First-principles data

* In1 Pd1 Pr1 Pt1 (space group P63mc): MS-PBEl electronic DOS in a window of about ±0.2 eV centered on the Fermi energy 0.636 states/eV per atom, spin polarization around the Fermi energy 26.93 %, largest atomic spin magnetic moment 1.955 μB
* CaEuFe4Si4 (space group Cmmm): PBEsol electronic DOS in a window of about ±0.2 eV centered on the Fermi energy 1.320 states/eV per atom, spin polarization around the Fermi energy 7.60 %, largest atomic spin magnetic moment 6.560 μB
* Cu4 K1 S3 (space group P4/mmm), -1% (001) biaxial strain: MS-PBEl electronic DOS in a window of about ±0.2 eV centered on the Fermi energy 0.472 states/eV per atom
* Pd3 Pt2 Si4 (space group P3m1), at 2.5 GPa: r2SCAN+D3(BJ)-ATM+SOC electronic DOS in a window of about ±0.2 eV centered on the Fermi energy 0.368 states/eV per atom
* Fe1 Nb6 Pd1 (space group Pm-3): PBEsol electronic DOS in a window of about ±0.2 eV centered on the Fermi energy 0.825 states/eV per atom, modulus of rigidity (Hill average) 85.07 GPa, aggregate Young's modulus Y (VRH) 224.7 GPa, elastic modulus C11 394.2 GPa, elastic modulus C12 116.6 GPa, elastic modulus C44 60.61 GPa
* Fe1 Ga3 Ir2 (space group P4/mmm): PBEsol electronic DOS in a window of about ±0.2 eV centered on the Fermi energy 0.417 states/eV per atom, modulus of rigidity (Hill average) 99.44 GPa, aggregate Young's modulus Y (VRH) 261.0 GPa, elastic modulus C11 365.4 GPa, elastic modulus C12 162.9 GPa, elastic modulus C13 168.0 GPa
* RuPtNiAl (space group F-43m): MVS (remark: doubtful: the average over energy may be far from the value at the Fermi level itself, and can even change the other way) electronic DOS in a window of about ±0.2 eV centered on the Fermi energy 1.484 states/eV per atom
* orthorhombic palladium monosilicide, uniaxial strain ε = +2.25% along [010]: optB88-vdW electronic DOS in a window of about ±0.2 eV centered on the Fermi energy 0.232 states/eV per atom
* C11b HfPd2: r2SCAN+SOC electronic DOS in a window of about ±0.2 eV centered on the Fermi energy 0.568 states/eV per atom
* Ag1 Al1 Pt1 Rh1 (space group F-43m): PBEsol electronic DOS in a window of about ±0.2 eV centered on the Fermi energy 0.645 states/eV per atom, average electron speed at the Fermi level 4.096 10⁵ m/s
* Sc3TiO (space group Pm-3m), on the lattice of Sc3SnO: r2SCAN electronic DOS in a window of about ±0.2 eV centered on the Fermi energy 0.820 states/eV per atom, spin polarization around the Fermi energy -39.59 %
* Cu3 Mo3 Pt2 (space group R32): PBEsol electronic DOS in a window of about ±0.2 eV centered on the Fermi energy 0.533 states/eV per atom, modulus of rigidity (Hill average) 79.17 GPa, aggregate Young's modulus Y (VRH) 210.4 GPa, elastic modulus C11 324.6 GPa, elastic modulus C12 139.3 GPa, elastic modulus C13 137.6 GPa
* As1 Cu3 S3 Se1 (space group Cm): LDA electronic DOS in a window of about ±0.2 eV centered on the Fermi energy 0.162 states/eV per atom
* As1 Ge1 Ni1 Zr1 (space group P4/nmm), at 8 GPa: r2SCAN electronic DOS in a window of about ±0.2 eV centered on the Fermi energy 0.552 states/eV per atom, spin polarization around the Fermi energy -59.34 %, largest atomic spin magnetic moment 0.302 μB
* Ag7 Zn3 (space group C2/m): PBEsol electronic DOS in a window of about ±0.2 eV centered on the Fermi energy 0.244 states/eV per atom
* Al6 Mo1 Ti1 (space group C2/m): r2SCAN electronic DOS in a window of about ±0.2 eV centered on the Fermi energy 0.197 states/eV per atom
* Cu3Au-type PtNi3, +3% strain along the [110] axis, no transverse cell relaxation: optPBE-vdW electronic DOS in a window of about ±0.2 eV centered on the Fermi energy 1.702 states/eV per atom, average electron speed at the Fermi level 2.373 10⁵ m/s, spin polarization around the Fermi energy -68.87 %, largest atomic spin magnetic moment 0.718 μB, strain energy per atom 9.997 meV per atom, axial stress under uniaxial loading (tensile positive) 8.334 GPa
* Ag2 Pt1 Ti1 (space group P4/mmm): LDA electronic DOS in a window of about ±0.2 eV centered on the Fermi energy 1.261 states/eV per atom, average electron speed at the Fermi level 2.529 10⁵ m/s, spin polarization around the Fermi energy 15.79 %, largest atomic spin magnetic moment 0.553 μB
* Ag1 Ba1 In6 (space group P4/mmm): MS2 electronic DOS in a window of about ±0.2 eV centered on the Fermi energy 0.282 states/eV per atom
* Co2 Ga1 Ge1 (space group Fm-3m), +2.25% strain along the [111] axis, no transverse cell relaxation: PBEsol electronic DOS in a window of about ±0.2 eV centered on the Fermi energy 0.409 states/eV per atom, average electron speed at the Fermi level 4.542 10⁵ m/s, spin polarization around the Fermi energy 28.25 %, largest atomic spin magnetic moment 0.626 μB, MAE (positive for easy axis) -0.005 meV per atom, MAE density (easy axis if positive) -0.071 MJ/m³
* B2 Fe1 W2 (space group P4/mbm): PBEsol+SOC electronic DOS in a window of about ±0.2 eV centered on the Fermi energy 0.498 states/eV per atom, largest atomic spin magnetic moment 1.509 μB, highest atom-resolved orbital moment mL in absolute value 0.105 μB
* NbFe4Rh (space group F-43m), spins up-up-down-down: PBEsol+SOC electronic DOS in a window of about ±0.2 eV centered on the Fermi energy 1.846 states/eV per atom, largest atomic spin magnetic moment 1.280 μB, highest atom-resolved orbital moment mL in absolute value 0.041 μB, relative energy ΔE (FM start = 0) 133.8 meV per Fe atom
* Co1 Ni7 (space group R-3m), in the unit cell of Fe7Co: BEEF-vdW electronic DOS in a window of about ±0.2 eV centered on the Fermi energy 1.506 states/eV per atom, spin polarization around the Fermi energy -75.91 %, largest atomic spin magnetic moment 1.946 μB
* Mg1 Zn2 (space group C2/c), +1% (001) biaxial strain: WC electronic DOS in a window of about ±0.2 eV centered on the Fermi energy 0.247 states/eV per atom
* ordered EuZnGe0.5Sn0.5 (space group P-6m2): HSE12s (remark: doubtful: it relaxed to a cell whose proportions differ from the given one's by over 8%) electronic DOS in a window of about ±0.2 eV centered on the Fermi energy 0.162 states/eV per atom, spin polarization around the Fermi energy 71.73 %, modulus of rigidity (Hill average) 33.87 GPa, aggregate Young's modulus Y (VRH) 80.54 GPa, elastic modulus C11 113.7 GPa, elastic modulus C12 24.71 GPa
* Au1 Cu1 (space group Pm-3m), -2.4% (001) biaxial strain: r2SCAN+D3(BJ) electronic DOS in a window of about ±0.2 eV centered on the Fermi energy 0.289 states/eV per atom, average electron speed at the Fermi level 11.06 10⁵ m/s
* Al3 Co1 Ir1 Ni1 Zr3 (space group P-6): BLYP electronic DOS in a window of about ±0.2 eV centered on the Fermi energy 0.527 states/eV per atom
* Ta8Ge (space group I4/mmm): r2SCAN+rVV10 electronic DOS in a window of about ±0.2 eV centered on the Fermi energy 0.796 states/eV per atom
* VSe (space group P63/mmc), +2.4% uniaxial strain along [1-100], other dimensions held: TM (remark: not the ground state) electronic DOS in a window of about ±0.2 eV centered on the Fermi energy 0.421 states/eV per atom, average electron speed at the Fermi level 2.820 10⁵ m/s, spin polarization around the Fermi energy 14.95 %, largest atomic spin magnetic moment 2.475 μB
* Y4Al5Zn (space group Amm2), -0.5% uniaxial strain along [100]: r2SCAN electronic DOS in a window of about ±0.2 eV centered on the Fermi energy 0.716 states/eV per atom, strain energy per atom 0.217 meV per atom, axial stress under uniaxial loading (tensile positive) -0.631 GPa
* ordered Hf0.5Ti0.5NbSi2 (space group Pmmm): optB88-vdW electronic DOS in a window of about ±0.2 eV centered on the Fermi energy 0.526 states/eV per atom
* Ga1 Ir3 Mg2 (space group R-3m), in the unit cell of Mg2Co3Ga: optB88-vdW+SOC electronic DOS in a window of about ±0.2 eV centered on the Fermi energy 0.838 states/eV per atom